Simulation summary

Q: What does PBEsol give for CaLa2Au in R-3m?
A: The formation energy per atom is -0.23 eV atom⁻¹.